| crystal | symmetry | case | theory | remark | result |
|---|---|---|---|---|---|
| AcFS | P4/nmm | V_S | r2SCAN with HSE06 band edges | further charges may be stable | (1+/2+) thermodynamic transition level above the valence band edge 2.46 eV; (1+/2+) thermodynamic transition level below the conduction band edge 0.46 eV |
| O7V2Y2 | P-1 | (010) facet, O termination above O and YV | r2SCAN+U | - | outward shift δz of outer O atoms with respect to mid-slab -0.07 Å |
| wurtzite AlN | P63mc | Ga on Al's site next to interstitial H | DFT-HSE06 | - | (1−/1+) thermodynamic transition level above the valence band edge 3.21 eV; (1−/1+) thermodynamic transition level below the conduction band edge 2.39 eV |
| ScTaO4 | Pnc2 | Sc vacancy | r2SCAN with HSE06 band edges | further charges may be stable | PL band width W(300 K) for electron capture by the 0 state 0.83 eV |